Simulation summary

formula & space group & method & density [g/cm³] & energy above competing phases [meV/atom] & states at Fermi level [per eV per atom] \\
\hline
V2WC3 & P63/mmc & PBEsol & 9.51 & 40 & 0.24 \\